Simulation summary

1. rhombohedral BCd [R$\bar{3}$m, no. 166]: rev-vdW-DF2 (remark: doubtful: it relaxed to a cell whose proportions differ from the given one's by over 8%) DOS near E$_{F}$ (about ±0.2 eV) 0.313 states/eV per atom, ⟨v$_{F}$⟩ 10.58 10⁵ m/s
2. L21 AlCo$_{2}$Mn, +1.6% biaxial strain in the (001) plane, other dimensions held: WC DOS near E$_{F}$ (about ±0.2 eV) 0.585 states/eV per atom, ⟨v$_{F}$⟩ 1.603 10⁵ m/s, spin polarisation in the vicinity of the Fermi level 75.47 %, highest spin magnetic moment among all atomic sites 2.624 μB
3. rutile WO2 [P42/mnm]: HSE06 DOS near E$_{F}$ (about ±0.2 eV) 0.217 states/eV per atom
4. BaTiRuAs2 [I-4m2]: PBEsol DOS near E$_{F}$ (about ±0.2 eV) 0.529 states/eV per atom, unscreened plasma energy averaged over polarisation directions 3.392 eV, free-carrier plasma energy in the ab plane 3.986 eV, intraband plasma energy for polarisation parallel to the c axis 1.654 eV, ρ × λ (directional average) 18.73 10⁻¹⁶ Ω m², ρλ perpendicular to the c-axis 13.71 10⁻¹⁶ Ω m²
5. ZrSi2-type Ge$_{2}$Hf, -2% uniaxial strain along [001]: PBEsol DOS near E$_{F}$ (about ±0.2 eV) 0.271 states/eV per atom, strain energy per atom 3.785 meV/atom, applied uniaxial stress (σ > 0 for tension) -3.518 GPa
6. AlBAsSb [Pmm2], +1% biaxial strain in the (001) plane: r2SCAN DOS near E$_{F}$ (about ±0.2 eV) 0.033 states/eV per atom, strain energy per atom 1.858 meV/atom, mean in-plane normal stress in the tension-positive convention 1.432 GPa
7. tetragonal BiEr$_{2}$O$_{2}$ [I4/mmm, no. 139], on the lattice of La2BiO2: HSE06 DOS near E$_{F}$ (about ±0.2 eV) 0.111 states/eV per atom, spin polarisation in the vicinity of the Fermi level -1.91 %, highest spin magnetic moment among all atomic sites 2.975 μB
8. orthorhombic Ba$_{2}$Ga$_{4}$InMgZn$_{2}$ [C222, no. 21], -0.5% biaxial strain in the (001) plane: r2SCAN (remark: doubtful) DOS near E$_{F}$ (about ±0.2 eV) 0.400 states/eV per atom
9. tetragonal AlCu$_{2}$Ni [P4/mmm, no. 123]: HSE06 DOS near E$_{F}$ (about ±0.2 eV) 0.297 states/eV per atom, ⟨v$_{F}$⟩ 8.865 10⁵ m/s
10. orthorhombic GeSiTa$_{2}$ [Amm2, no. 38]: r2SCAN DOS near E$_{F}$ (about ±0.2 eV) 0.554 states/eV per atom, unscreened plasma energy averaged over polarisation directions 5.426 eV, ρ × λ (directional average) 9.821 10⁻¹⁶ Ω m²
11. rock-salt CZr [Fm$\bar{3}$m, no. 225]: MS2 DOS near E$_{F}$ (about ±0.2 eV) 0.140 states/eV per atom
12. orthorhombic HfS$_{4}$Sc$_{2}$ [Cmmm, no. 65]: HSE06 DOS near E$_{F}$ (about ±0.2 eV) 0.317 states/eV per atom, polycrystalline shear modulus in the Voigt-Reuss-Hill approximation 55.72 GPa, Young's modulus (Voigt–Reuss–Hill average) 135.8 GPa, Poisson's ratio (Voigt–Reuss–Hill average) 0.218, speed of sound (longitudinal, polycrystalline) 5.662 km s⁻¹, v$_{t}$ (polycrystal) 3.398 km s⁻¹
13. tetragonal GeHf$_{2}$ [I4/mcm, no. 140]: vdW-DF-C09 DOS near E$_{F}$ (about ±0.2 eV) 0.411 states/eV per atom
14. cubic CuNi$_{4}$Sc [F$\bar{4}$3m, no. 216]: LDA DOS near E$_{F}$ (about ±0.2 eV) 0.993 states/eV per atom
15. monoclinic Sb$_{3}$Sr [C2/m, no. 12]: r2SCAN DOS near E$_{F}$ (about ±0.2 eV) 0.059 states/eV per atom
16. Nb2WCN2 [Amm2], +3% shear strain between [010] and [001]: PBEsol DOS near E$_{F}$ (about ±0.2 eV) 0.180 states/eV per atom, strain energy per atom 5.840 meV/atom, shearing stress (τ) 6.001 GPa
17. tetragonal Al$_{5}$CoTi [P4/mmm, no. 123]: WC DOS near E$_{F}$ (about ±0.2 eV) 0.398 states/eV per atom
18. tetragonal Ir [I4/mmm, no. 139]: WC DOS near E$_{F}$ (about ±0.2 eV) 1.194 states/eV per atom, ⟨v$_{F}$⟩ 6.506 10⁵ m/s
19. monoclinic Au$_{2}$MgSn [Pm, no. 6]: r2SCAN DOS near E$_{F}$ (about ±0.2 eV) 0.322 states/eV per atom, ⟨v$_{F}$⟩ 8.911 10⁵ m/s, unscreened plasma energy averaged over polarisation directions 6.878 eV, ρ × λ (directional average) 11.50 10⁻¹⁶ Ω m²
20. Rh2MnAl [P4/mmm]: optB88-vdW DOS near E$_{F}$ (about ±0.2 eV) 0.477 states/eV per atom, ⟨v$_{F}$⟩ 3.023 10⁵ m/s, spin polarisation in the vicinity of the Fermi level 71.57 %, highest spin magnetic moment among all atomic sites 3.399 μB
21. orthorhombic PRhZr$_{2}$ [Amm2, no. 38], on the lattice of Zr2NiP: AM05 DOS near E$_{F}$ (about ±0.2 eV) 0.833 states/eV per atom, ⟨v$_{F}$⟩ 3.205 10⁵ m/s
22. orthorhombic Al$_{4}$N$_{3}$P [Pmm2, no. 25]: HSEsol DOS near E$_{F}$ (about ±0.2 eV) 0.037 states/eV per atom, polycrystalline shear modulus in the Voigt-Reuss-Hill approximation 94.79 GPa, Young's modulus (Voigt–Reuss–Hill average) 239.1 GPa, Poisson's ratio (Voigt–Reuss–Hill average) 0.261, Vickers hardness H$_{V}$ from an empirical formula 14.31 GPa, speed of sound (longitudinal, polycrystalline) 9.752 km s⁻¹
23. orthorhombic AlSi$_{2}$Y$_{2}$ [Immm, no. 71], +1% biaxial strain in the (001) plane, other dimensions held: LDA (VWN) DOS near E$_{F}$ (about ±0.2 eV) 0.507 states/eV per atom
24. InGa4PBi4 [R3m], on the lattice of InGa4PSb4: r2SCAN DOS near E$_{F}$ (about ±0.2 eV) 0.093 states/eV per atom